Computed values

Calculations on the recoil ejection of Hf from the surface of reconstructed clean m-HfO2(001) surface, subsequently with O exchanged for 2 F (0.9 per nm²) (kick along the outward normal to the Hf atom, which has 5 Hf-O and 1 Hf-F bonds to the surface and lies 1.20 Å below the highest atom, 1.06 nm² cell at 0 K) with r2SCAN yield a mean length of its Hf-O bonds to the surface (before the kick) of 2.09 Å, a length of its Hf-F bond to the surface (before the kick) of 2.28 Å, a Bader charge of the kicked Hf (before the kick) of 2.61 e, a mean Bader charge of the F bonded to it (before the kick) of -0.77 e and a mean Bader charge of the O bonded to it (before the kick) of -1.28 e.